[HSE06//r2SCAN+rVV10] initially bare Si0.5Ge0.5(100), with buckled dimers (p(2×2)), after adsorbing 9.8 Br per nm², 1.23 nm² cell (remark: a rebuilt layer, which a real surface needn't reach; one random arrangement of the alloy; r2SCAN+rVV10 missed its lab check on level shifts): highest occupied state of the slab's upper half relative to the vacuum level = -5.83 eV, E_CBM − E_vac for the slab's top half = -4.51 eV
[PBE0-D3(BJ)/SMD//B3LYP-D4 with no outer waters] the aqueous conversion of [Zn(C7H3NO4)(H2O)4] (octahedral, singlet, ligand bound by 1 carboxyl O and 1 ring N) to [Zn(C7H3NO4)(H2O)3] (trigonal bipyramidal, singlet, ligand bound by 1 carboxyl O and 1 ring N), balanced by liquid water; ligand, in any protonation state: dipicolinate (remark: not checked against measurements): standard Gibbs free energy change at 25 °C = -4.9 kJ mol⁻¹
[DFT (r2SCAN)] Al3V (space group I4/mmm, no. 139), D0₂₂, ideal tension in [100], relaxed transverse and shear stresses (remark: run without spin, though a magnetic state lies lower at the highest stress; past the first instability in r2SCAN): true tensile stress at 13.8% strain = 21.6 GPa, true tensile stress at 15% strain = 22.0 GPa, true tensile stress at 15.6% strain = 21.8 GPa, true tensile stress at 16.2% strain = 19.1 GPa, true tensile stress at 17.5% strain = -0.05 GPa
[DFT (PBEsol)] P occupying Sc sites at the coincidence-lattice interface of Al3Sc(111) against Ta-terminated TaN(0001) (WC structure), A = 0.87 nm² per solute, coincidence lattice of 1:4 surface meshes, azimuthal rotation 0°, TaN strained by -1.6% and -1.6% (remark: not checked against measurements; an idealized interface, with no sites tried inside the TaN): ΔE_seg for the lowest-energy segregation site, bulk Al3Sc substitutional reference (negative = attractive) = -1.34 eV
[r2SCAN+rVV10] 2-atom Mn cluster on H-covered Si(100)-(2×1), each dimer atom bearing one H, lowest-energy isomer located, incl. any surface reaction (remark: this method missed its lab check; an atom lies within the surface; the lowest form lies wholly beneath the top layer; it reacts with the surface, and a lower structure may well be missing): energy gain per atom on clustering of isolated adatoms (positive if clustering is favourable) = 0.16 eV, average energy per atom needed to remove all atoms of the cluster from the surface to vacuum as free atoms = 1.92 eV
[rev-vdW-DF2] a-InGaZnO4 with 6.9 surface OH sites per nm², band of the symmetric C-H stretch of CH3 bonded to Si (3 modes per cell) at the reacting site after the step O-H* + SiMe3(NMe2) → O-SiMe3* + HNMe2, 1.2 nm² surface cell (remark: one small patch, and a learned potential made the glass; the product may have lower forms): d_avg of the bonds involved in the stretching mode = 1.104 angstrom
[rev-vdW-DF2 on r2SCAN+rVV10 geometries] amorphous MgAl2O4, one Ar atom (remark: not checked against measurements; a learned potential made the glass; in some cells a lower path may be missing): median of ETS − E_gas for permeation over 5 cells (TS: highest point of the easiest path through the glass, gas: free-gas reference state) = 4.44 eV, median of ETS − E_min for diffusion over 5 cells (TS: highest point of the easiest path through the glass, min: lowest-energy site) = 3.29 eV
[r2SCAN+rVV10] hydroxylated bixbyite Y2O3(111) (3.1 bridging OH nm⁻²) after exchange of 0.5 OH nm⁻² for Br, 1.94 nm² supercell: N_broken (back bonds, per cell) = 0
[RPBE//rev-vdW-DF2] CH3C(C)CH* → CH2C(C)CH* + H*, Al/Cu-terminated θ-CuAl2(101) (remark: not checked against measurements): ΔEr (each adsorbed species calculated separately) = 0.65 eV
[r2SCAN+rVV10] free-standing 4-cation-layer film of hexagonal P-3m1 La2O3 with (0001) faces, each face with 1 O swapped for 2 Cl apiece per 53 Å² cell, 2 × 2 lateral supercell, indexing cell 3.9 × 3.9 × 6.1 Å (remark: not checked against measurements; the film left that phase as it relaxed, and what it became depends on the search): cation layer 1–2 spacing (surface layer = 1, avg. of both sides) = 2.947 angstrom, cation layer 2–3 spacing (surface layer = 1, avg. of both sides) = 3.252 angstrom
[RPBE ΔSCF on r2SCAN+rVV10 geometries] bare Pd(111), O atom (bonded to Ru) of intact adsorbed RuO4, coverage 0.95 per nm² (remark: not checked against measurements; a charge-transfer final state, so the main line may lie higher): O 1s BE shift (after adding the work function of the surface without adsorbates, reference: O attached to Ru in RuO4 vapor) = -5.00 eV
[ωB97M-V//ωB97X-D3(BJ)] the product complex of the gas-phase protolysis ScCp3 + CH3OH → Sc(CH3O)Cp2 + CpH, singlet (remark: not checked against measurements): H(298 K) − ΣH(free reactants, 298 K) = -82.9 kJ mol⁻¹
[r2SCAN+rVV10] bare GaAs(110) facet, reaction ZnEt2 → ZnEt* + Et* (dissociative adsorption), 1.35 nm² supercell (remark: this method missed its lab check on barriers; no saddle was found; the barrier from the intact adsorbed state is unknown): E_act, measured from the start of the reaction coordinate = 0.00 eV
[r2SCAN+rVV10] free-standing (100) slab of polar orthorhombic (Pca21) ZrO2 with 6 cation layers, polar axis c, 1×2 cell, bare, 1 Ca for Zr and 1 O vacancy per 51 Å² cell, dopants in the middle layers (remark: not checked against measurements; the doped film is only metastable): dopant-induced mean bond-vector change of cation layer 1 (counted from each surface and averaged over both faces) = 0.21 angstrom, dopant-induced mean bond-vector change of cation layer 2 (counted from each surface and averaged over both faces) = 0.26 angstrom, dopant-induced mean bond-vector change of cation layer 3 (counted from each surface and averaged over both faces) = 0.28 angstrom
[harmonic transition-state theory on RPBE//rev-vdW-DF2] the reaction HF* → F* + H* on Ru/Si-terminated CsCl-type RuSi(110) precovered with 10.3 F per nm², 0.97 nm² cell (remark: the layer has a lower arrangement that the search missed; the barrier may be too high, as the path starts above the reactants' lowest state; the surface itself rearranges; counts from the reactant's rearranged layer; the top may be too high, as its layer is in a higher form than the reactant's; the search may have missed a lower arrangement of the layer; may include a further rebuilding of the surface; the layer is metastable; a lower path, on which other bonds change too, may exist): log10 of the reactive sticking probability at 300 °C, assuming no blocking by the layer = -17.7
[B2GP-PLYP-D3(BJ)//ωB97X-D3(BJ)] gas-phase ion-pair formation e⁻ + Hf(OMe)3(OSiMe3) → Hf(OMe)2(OSiMe3)⁺ (rearranged) + OCH3⁻ + e⁻ (remark: not checked against measurements): thermochemical threshold at 0 K = 9.24 eV